{"formula": "monoclinic TiMo3S7Se", "sg": "Pm", "case": "neutral vacancy on the molybdenum sublattice (next to 4 S and 2 Se), 24-atom host supercell, chemical potentials taken from the elemental phases", "xc": "TM", "remark": "doubtful: it includes the strain energy of another functional's geometry", "formation energy [eV]": 5.86}
{"formula": "monoclinic MgCd2S3", "sg": "Cm", "case": "neutral vacancy on the sulfur sublattice (site 3 of 6), 36-atom host supercell, chemical potentials taken from the elemental phases", "xc": "HSE06", "remark": "doubtful: it includes the strain energy of another functional's geometry", "formation energy [eV]": 3.10}
{"formula": "tetragonal Sr2Zn3Al4Si", "sg": "P-4m2", "case": "neutral zinc self-interstitial, 30-atom host supercell, chemical potentials taken from the elemental phases", "xc": "r²SCAN+D3(BJ)-ATM", "formation energy [eV]": 2.30}
{"formula": "rhombohedral InGaMgO4", "sg": "R3m", "case": "neutral hydrogen interstitial defect, 28-atom host supercell, chemical potentials taken from the elemental phases", "xc": "PBEsol", "formation energy [eV]": 1.32}
{"formula": "monoclinic ordered Cd0.625Zn0.375Se", "sg": "Cm", "case": "neutral antisite cadmium on the zinc sublattice (site 1 of 3), 32-atom host supercell, chemical potentials taken from the elemental phases", "xc": "PET-MAD-S 1.6 (machine-learned potential)", "formation energy [eV]": 0.08}
{"formula": "trigonal Mo3S3Se2Te", "sg": "P3m1", "case": "neutral tellurium self-interstitial, 36-atom host supercell, chemical potentials taken from the elemental phases", "xc": "BEEF-vdW", "remark": "doubtful: it includes the strain energy of another functional's geometry", "formation energy [eV]": 3.37}
{"formula": "LiScTl2F6", "sg": "Fm-3m", "case": "neutral Tl vacancy, 40-atom cell, from the pure elements", "xc": "MACE-MPA-0 (machine-learned potential)", "formation energy [eV]": 1.71}
{"formula": "Hf3Si2", "sg": "P4/mbm", "case": "neutral Hf vacancy (6-fold site), 30-atom cell, Hf-rich", "xc": "LDA", "remark": "doubtful: it includes the strain energy of another functional's geometry", "formation energy [eV]": 4.19}
{"formula": "orthorhombic RuNiGaAl", "sg": "Pmmm", "case": "neutral antisite ruthenium on the nickel sublattice, 32-atom host supercell, chemical potentials taken from the elemental phases", "xc": "PBEsol", "formation energy [eV]": 0.04}
{"formula": "rhombohedral IrRh", "sg": "R-3m", "case": "neutral vacancy on the iridium sublattice, 32-site supercell, μ_Rh at the Rh-rich limit", "xc": "r²SCAN", "remark": "doubtful", "formation energy [eV]": 1.67}
{"formula": "monoclinic Ga8N7P", "sg": "Cm", "case": "neutral vacancy on the nitrogen sublattice (site 4 of 5), 32-atom host supercell, chemical potentials taken from the elemental phases", "xc": "PET-OMAD-S (machine-learned potential)", "formation energy [eV]": 2.32}
{"formula": "Zr7In", "sg": "Fm-3m", "case": "neutral In vacancy, 32-atom cell, In-rich", "xc": "PBEsol", "formation energy [eV]": 3.32}
{"formula": "monoclinic ordered InP0.8As0.2", "sg": "C2/m", "case": "neutral oxygen interstitial defect, 30-atom host supercell, chemical potentials taken from the elemental phases", "xc": "mBEEF", "remark": "doubtful: it includes the strain energy of another functional's geometry", "formation energy [eV]": -2.59}
{"formula": "rhombohedral MnFe2Sn", "sg": "R-3m", "case": "neutral vacancy on the tin sublattice, 32-atom host supercell, chemical potentials taken from the elemental phases", "xc": "PET-OMat-S (machine-learned potential)", "formation energy [eV]": 0.92}
{"formula": "monoclinic ordered Sn0.5Ge0.5", "sg": "Cm", "case": "neutral vacancy on the tin sublattice (next to 3 Ge and 1 Sn), 36-site supercell, μ_Ge at the Ge-rich limit", "xc": "LDA", "remark": "doubtful: a label or description may not fit the structure that was computed", "formation energy [eV]": 2.00}
{"formula": "tetragonal Nb2WCrC2", "sg": "P4mm", "case": "neutral vacancy on the tungsten sublattice, 24-atom host supercell, chemical potentials taken from the elemental phases", "xc": "PBEsol", "formation energy [eV]": 3.21}
{"formula": "Mg3ZnGa4", "sg": "P-1", "case": "neutral Zn vacancy, 32-atom cell, from the pure elements", "xc": "SevenNet-l3i5 (machine-learned potential)", "formation energy [eV]": 0.32}
{"formula": "monoclinic Ba6S5Te", "sg": "C2/m", "case": "neutral vacancy on the barium sublattice (site 2 of 2), 36-atom host supercell, chemical potentials taken from the elemental phases", "xc": "r²SCAN", "formation energy [eV]": 7.31}
{"formula": "La3Rh9P2", "sg": "P-3m1", "case": "neutral La vacancy (site 2 of 2), 28-atom cell, from the pure elements", "xc": "PBEsol", "formation energy [eV]": 6.09}
{"formula": "orthorhombic InPb2I5", "sg": "Fmmm", "case": "neutral vacancy on the lead sublattice (site 2 of 2), 32-atom host supercell, chemical potentials taken from the elemental phases", "xc": "PBEsol", "remark": "doubtful: the cell's symmetry or starting geometry may have kept it from a lower structure", "formation energy [eV]": 2.72}
{"formula": "trigonal Y3IrRhPtZn3", "sg": "P3", "case": "neutral rhodium self-interstitial, 27-atom host supercell, chemical potentials taken from the elemental phases", "xc": "r²SCAN+SOC", "remark": "doubtful: it includes the strain energy of another functional's geometry", "formation energy [eV]": 1.32}
{"formula": "tetragonal Nb4CoAs", "sg": "P4/mcc", "case": "neutral antisite arsenic on the niobium sublattice, 24-atom host supercell, chemical potentials taken from the elemental phases", "xc": "OFR2", "remark": "doubtful: it includes the strain energy of another functional's geometry", "formation energy [eV]": 0.35}
{"formula": "trigonal HfMoGe", "sg": "P31m", "case": "neutral vacancy on the germanium sublattice (next to 6 Hf and 3 Mo), 27-atom host supercell, chemical potentials taken from the elemental phases", "xc": "PBEsol", "formation energy [eV]": 3.49}
{"formula": "trigonal ZrNbMoN3", "sg": "P-3m1", "case": "neutral hydrogen interstitial defect, 48-atom host supercell, chemical potentials taken from the elemental phases", "xc": "PET-MAD-S 1.6 (machine-learned potential)", "formation energy [eV]": 0.92}